compound, symmetry, method, free-carrier plasma frequency [eV], root mean square (RMS) electron velocity on the Fermi surface [×10⁵ m/s], ρ_0λ product [×10⁻¹⁶ Ω m²], minimum plasma frequency [eV], maximum plasma frequency [eV], ρ_0λ along the best axis [×10⁻¹⁶ Ω m²]
MnFeAl₁₂, Amm2, DFT (r2SCAN), 2.70, 4.06, 30.4, 1.83, 3.44, 19.9
Ba₃Al₂Ge₃, Cmcm, DFT (r2SCAN), 1.38, 3.40, 92.1, 0.94, 1.94, 48.3
La3Ni4Ge4, Immm, DFT (r2SCAN), 3.17, 3.18, 16.8, 2.65, 3.40, 13.9
NiIr₅Ga₄, P4/mmm, DFT (r2SCAN), 4.03, 4.96, 18.9, 3.07, 4.43, 15.0